When a neutral vacant S site in ordered GaTe0.5Se0.25S0.25 [P3m1, trigonal] (vs. pure elements, 32 atoms/cell) is calculated with PBE+D3(BJ) (remark: doubtful), the defect formation enthalpy ΔHf is 3.0 eV.
We ran GFN1-xTB (tight binding) on Sb substituting for S (site 3 of 3) in Mo4S3Se5 [P3m1] (1 in 9) and found that its computed maximum gap around the Fermi energy is 0.625 eV and its computed HOMO-LUMO gap is 0.000 eV.